Calculated properties

* MnFe2Ni2Ir7 in Cmm2: DFT-HSE06 magnetic moment 1.18 μB/atom
* gamma-Ni₂SiO₄: r²SCANh magnetic moment 0.57 μB/atom
* VNb₂Pt₂S₁₀ in P-3m1: DFT (LDA) magnetic moment 0.07 μB/atom
* Fe₇Pd in Pmmm: DFT-r2SCAN magnetic moment 2.47 μB/atom
* Mo₃PbO₈ in Immm: DFT-HSE06 magnetic moment 0.33 μB/atom
* Rb3RhO4 in I4/mmm, -3% uniaxial strain along [100], other dimensions held: v2-sregTM magnetic moment 0.25 μB/atom
* SrMnSn3 in Pm-3m: DFT-HSE06 (remark: not the ground state) magnetic moment 0.00 μB/atom
* CuTaVO₆ in P1: LDA+U (remark: not the ground state) magnetic moment 0.11 μB/atom
* TiCoNi₂ in P4/mmm: DFT (LDA) magnetic moment 0.14 μB/atom
* Ta₄Co₃Ir₃Al₆ in C2: optB88-vdW magnetic moment 0.15 μB/atom
* TiTaO₄ in I-4m2, +1.6% biaxial strain in the (001) plane: DFT-PBEsol magnetic moment 0.11 μB/atom
* MnIn₁₂ in Im-3: LDA (VWN) magnetic moment 0.27 μB/atom
* AcRuCoO6 in P312, -2% biaxial strain in the (10-10) plane: DFT-r2SCAN magnetic moment 0.22 μB/atom
* Mn₂CoZnC in P4/mmm: SCAN magnetic moment 1.51 μB/atom
* C16H28CuN2O2 in C2/c: Hartree-Fock magnetic moment 0.02 μB/atom
* Ti₃Cu₄ in I4/mmm: LDA (VWN) (remark: doubtful: the smearing may have much effect on the result) magnetic moment 0.00 μB/atom